Computed values

Calculations on vacancy-ordered double perovskite Cs₂TeCl₆ (space group Fm3̄m) (+2% isotropic strain within the (001) plane) with DFT-PBEsol yield an E_strain of 1.031 meV/atom and an average of the two in-plane principal stresses (tension taken as positive) of 0.318 GPa.
With r²SCAN+rVV10, we obtain for TeMoS₆ (space group P4/mmm) an average DOS within approximately ±0.2 eV of the Fermi level of 0.606 states/eV per atom.
Calculations on SnHfO₄ (space group P4̄2₁m) (-3% [110] uniaxial strain) with DFT-PBEsol yield an atomic volume of 12 Å3/atom.
Calculations on ordered Mg₀.₅Zn₀.₅Se (space group P3m1) (P3m1 ordering, 12% unlike pairs) with DFT-PBE yield an atomic volume of 25 Å3/atom.
With DFT (LDA), we obtain for TiTaCoAl5 (space group P4/mmm) a frequency of the lowest Γ-point optical mode (negative values denote imaginary frequencies) of 54.39 cm-1.
With HSE06@PBE, we obtain for a sheet of ZrSSe (on the lattice of SnSSe) a calculated VBM–CBM gap of 1.8 eV.
With PET-OMat-S (machine-learned potential), we obtain for RuCoNi₂Al₄ (space group Pmmm) an incompressibility of 171 GPa.
Calculations on Pt2Al3 (space group P-3m1) with rSCAN yield an atomic volume of 16 Å3/atom.
Calculations on NaMgHBr2 (space group Pmmm) (at 1.5 GPa) with GW (G0W0 from PBE) yield a calculated VBM–CBM gap of 5.8 eV.
With DFT-PBEsol, we obtain for NaTlSb₂S₄ (space group C2/m) a calculated E_g^dir of 0.665 eV.
Calculations on Ba₂RuPbO₆ (space group P4/mmm) (+3.6% [100] uniaxial strain) with DFT-PBE yield a total magnetic moment per atom of 0.3 μB per atom.
Calculations on CdZnTe2 (space group P-4m2) (-3% biaxial strain in the (001) plane) with revTPSS yield an atomic volume of 31 Å3/atom.
Calculations on a sheet of ZrBr2 with HSE06@PBE yield an E_vac − E_CBM of 3.3 eV.
Calculations on ScTaO₄ (space group Cmc2₁) (+0.8% isotropic strain within the (100) plane) with DFT-PBE yield a distance from oxygen to the furthest atom in its first coordination sphere of 2.251 angstrom and a strain along the (100) plane normal of -0.518 %.
With DFT-PBEsol, we obtain for ordered Ge₂.₅Si₀.₅C (space group R3m) (-1% isotropic strain within the (0001) plane) an average DOS within approximately ±0.2 eV of the Fermi level of 0.141 states/eV per atom.
With SevenNet-l3i5 (machine-learned potential), we obtain for TiCrCN (space group R3m) (remark: not the ground state) a ΔH_f of -0.7 eV per atom.
Calculations on Li₂AuGe (space group F4̄3m) with PBE+D3(BJ) yield a ΔH_f of -0.6 eV per atom.
With SevenNet-0 (machine-learned potential), we obtain for Sr₂PbTiO₆ (space group I4/m) an energy relative to the P4/mmm phase of -49.11 meV/atom.
With DFT-PBE, we obtain for Al₃NSb₂ (space group P3m1) (-2.4% isotropic strain within the (0001) plane) an a of 3.879 angstrom, a c lattice constant of 10.23 angstrom, a density ρ of 4.217 g/cm³, a mean nearest-neighbor separation of 2.295 angstrom, a minimum distance from N to its nearest neighbors of 1.873 angstrom and a distance from nitrogen to the furthest atom in its first coordination sphere of 1.873 angstrom.
Calculations on a sheet of Ga4SeS5 with PET-MAD-S 1.6+D3(BJ) (machine-learned potential) yield a ΔH_f of -0.6 eV per atom.
With DFT-PBE, we obtain for Cd₇S₅Se₂ (space group R3m) (-3% isotropic strain within the (0001) plane) a calculated VBM–CBM gap of 0.4 eV.
With MACE-MPA-0 (machine-learned potential), we obtain for Ga₄Te₂SeS (space group Pm) a frequency of the lowest Γ-point optical mode (negative values denote imaginary frequencies) of 51.55 cm-1.
Calculations on PbTiO₃ (space group R32) (at the lattice parameters of PbSnO₃) with GW (G0W0 from PBEsol) yield a calculated E_g^dir of 1.472 eV.
Calculations on AuCuFe₂Bi₂ (space group P4̄m2) with DFT (LDA) yield a total magnetic moment per atom of 0.8 μB per atom.